Simulation summary

Crystal	Symmetry	Theory	Remark	Energy of formation [eV per atom]
tetragonal AuCdCuSiTe4	No. 82	optB88-vdW	-	-0.1
CdNbNi2	P4/mmm	GGA-PBEsol	-	-0.1
TaAgCu2	Fm-3m	PET-MAD-S 1.6 (machine-learned potential)	-	0.2
trigonal CN3Ti4	No. 164	HSE	doubtful: it includes the strain energy of another functional's geometry	-1.5
monoclinic HgS2Te2Zn3	No. 8	GGA-PBEsol	-	-0.4
Sc5AlN6	Pmmm	SevenNet-0 (machine-learned potential)	-	-1.8
K2Li2TiTe4	C222	r²SCAN	-	-1.1
tetragonal C3NNb4	No. 123	vdW-DF-cx	doubtful: it includes the strain energy of another functional's geometry	-0.8
tetragonal AgGaHg2S4	No. 121	DFT-LDA	-	-0.4
tetragonal Al2CuLiS4	No. 82	r²SCAN	-	-1.2
Al2TaNbO8	Immm	SevenNet-l3i5 (machine-learned potential)	-	-2.8
trigonal lithium hexafluoroplumbate	No. 162	GGA-PBEsol	-	-2.4
Ba2Zn2BiSbF2	P4mm	DFT-LDA	-	-1.8
monoclinic Se6Sn2Te	No. 12	r²SCAN+rVV10	-	-0.3
monoclinic Br2Cl2Pt	No. 10	optB88-vdW	-	-0.6
orthorhombic N2O3Si3	No. 63	r²SCAN	doubtful: it relaxed to a cell whose proportions differ from the given one's by over 8%	-1.9
orthorhombic Al2GaN4Sc	No. 65	r²SCAN	-	-1.2
rhombohedral As4B4InN	No. 160	LAK	doubtful: it includes the strain energy of another functional's geometry	-0.1
cubic MgO4Sc2	No. 227	GGA-PBEsol	-	-3.4
cubic Ba2H6Mg	No. 225	RPA@r²SCAN	-	-0.5
tetragonal Ba3Cu2O4Se2Sr	No. 107	GGA-PBEsol	-	-1.9
In4AlAs4Sb	R3m	LAK	doubtful: it includes the strain energy of another functional's geometry	-0.4
tetragonal AgNi3Ru2	No. 123	GGA-PBEsol	-	0.2
trigonal C4HfSiTa2	No. 156	GGA-PBEsol	-	0.0